Task: estimate the HSE06 hybrid DFT result for Hg2WO4 (C2/c).
Answer: calculated min. direct gap 2.87 eV

Q: What does r2SCAN meta-GGA give for KNaGeF6 (P312)?
A: The calculated min. direct gap is 7.21 eV.